Compound & Symmetry & Method & Formation energy [eV/atom] \\
\hline
CdIn2NpCl8 & P2/m & r²SCAN+rVV10 & -1.56 \\
MgCo5Ga4 & P4/mmm & r2SCAN & -0.12 \\
Pd6Cu5Zn & Cmmm & r2SCAN & -0.24 \\
Fe4Pt15Cu & P4/mmm & r2SCAN & -0.27 \\
FrLiMgTe2 & I-4m2 & r²SCAN+rVV10 & -1.25 \\
ordered TiIn0.5Al0.5 & P4/mmm & r2SCAN & -0.35 \\
Ca6Mg5Al2Si11O36 & P1 & r2SCAN & -3.21 \\
Na3CaMgCr3Si8O24 & P2 & r²SCAN+U & -2.94 \\
YFePt6 & P4/mmm & r2SCAN & -0.66 \\
K4NdAc3S8 & R-3m & r²SCAN+rVV10 & -2.18 \\
Ba2Pu2O7 & Imma & r²SCAN+U & -3.19 \\
CuAu6Zn5 & Cmmm & r2SCAN & -0.20 \\